DFT results

Formula  Space group  Case  Theory  Result  experiment
Zr2CoNiSi2  C2/m  uniaxially strained by -0.75% along [100]  HSE12s  density of states within about 0.2 eV of the Fermi level 0.359 states/eV per atom; energy relative to the unstrained cell 0.773 meV/atom; uniaxial stress, positive in tension -2.213 GPa  -
ordered Hf0.8Ti0.2SSe  P3m1  +1% (0001) biaxial strain  r²SCAN+D3(BJ)  energy relative to the unstrained cell 2.292 meV/atom; mean in-plane stress, positive in tension 1.559 GPa  -
HfSn4S8Se2  C2/m  +3% biaxial strain in the (001) plane  HSE06+D3(BJ)  computed smallest direct gap 1.832 eV  -
lithium orthoantimonate  P-43n  -  HSE06+BSE  binding energy of the lowest direct exciton 0.935 eV; refractive index at 589 nm with excitons 1.948  -
titanium  P6/mmm  uniaxially strained by +1% along [0001]  HSE12s  computed band gap 0.00 eV  unstrained Ti (P63/mmc): band gap 0 eV (a metal, no gap)
ScLiO2  P63/mmc  -  HSE06  computed band gap 5.32 eV  -
Co2Al2Cu  R3m  -  PBEsol  volume 12.0 Å³/atom  -
In2HfSiO7  Cm  -  HSE06  lattice constant a 6.580 Å; lattice constant b 8.847 Å; lattice constant c 5.217 Å; density 6.114 g/cm³; mean distance to the nearest neighbour 1.826 Å; β of the conventional cell 101.3 °  -
UCu2Sn2  P4/nmm  -  rev-vdW-DF2  density of states within about 0.2 eV of the Fermi level 1.588 states/eV per atom; spin polarisation near the Fermi level 74.68 %; largest spin moment on one atom 2.416 μB  -
Pb4STe3  R-3m  -1.5% biaxial strain in the (0001) plane  GFN1-xTB (tight binding)  energy relative to the unstrained cell 3.192 meV/atom; mean in-plane stress, positive in tension -1.189 GPa  -
D019 MoIr3  -  -0.5% (0001) biaxial strain  r2SCAN  energy relative to the unstrained cell 1.740 meV/atom; mean in-plane stress, positive in tension -3.733 GPa  -
Al7PAs4Sb2  R3m  -  GFN1-xTB (tight binding)  volume 22.6 Å³/atom  -